Computed values

| Crystal | Space group | Case | Theory | Remark | Result |
|---|---|---|---|---|---|
| pyroxene-type BiGaO3 | - | - | HSE06 hybrid DFT | - | electronic permittivity 4.52; refractive index 2.13; birefringence 0.114; reflectance below the gap 0.130; electronic polarisability 8.97 Å³ per formula unit |
| ZnAl10O16 | R3m | - | r2SCAN meta-GGA | - | percent change of axes for 1 percent of volume (a) 0.31; percent change of axes for 1 percent of volume (c) 0.37 |
| BaMoON2 | C2221 | electrons | r2SCAN + SOC | The undoped crystal's own electrons and holes change the coefficient by 10 μV/K or more up to 10¹⁸ per cm³ at 900 K, and the second set's often at heavier doping and lower temperature too. Those values hang on the gap, and on giving electrons and holes the same relaxation time. r2SCAN usually makes a gap too narrow. HSE06 gives these bands a gap of 1.85 eV | Seebeck coefficient at 300 K (doping 1e+18 per cm³) -526 μV/K; Seebeck coefficient at 300 K (doping 1e+19 per cm³) -329 μV/K; Seebeck coefficient at 300 K (doping 1e+20 per cm³) -145 μV/K; Seebeck coefficient at 300 K (doping 1e+21 per cm³) -39 μV/K |
| YMgInTe3 | Cmcm | - | r2SCAN+rVV10 and r2SCAN | - | strongest infrared line 126 cm-1; strongest infrared line's intensity 391 km/mol; total infrared intensity 1551 km/mol; highest polar longitudinal frequency 292 cm-1 |
| LuY7O12 | I212121 | at 300 K | r2SCAN meta-GGA | - | lattice thermal conductivity (a) 10 W/(m K); lattice thermal conductivity (b) 10 W/(m K); lattice thermal conductivity (c) 10 W/(m K) |
| Cu2RuO5 | P4mm | - | r2SCAN+rVV10 | - | highest mode slope 7.5 cm-1/GPa; highest mode Gruneisen parameter 0.12; least Gruneisen parameter of modes from 50 cm-1 -0.2; bulk modulus 16 GPa |
| ordered HgTe0.75Se0.25 | Pmn21 | mobile holes (h⁺) | HSE06 + SOC | - | Seebeck coefficient at 900 K (doping 1e+18 per cm³) -67 μV/K; Seebeck coefficient at 900 K (doping 1e+19 per cm³) -18 μV/K; Seebeck coefficient at 900 K (doping 1e+20 per cm³) 168 μV/K; Seebeck coefficient at 900 K (doping 1e+21 per cm³) 69 μV/K |
| SrTiSiO5 | C2/c | electrons | r2SCAN + SOC | - | Seebeck coefficient at 900 K (doping 1e+18 per cm³) -840 μV/K; Seebeck coefficient at 900 K (doping 1e+19 per cm³) -641 μV/K; Seebeck coefficient at 900 K (doping 1e+20 per cm³) -443 μV/K; Seebeck coefficient at 900 K (doping 1e+21 per cm³) -248 μV/K |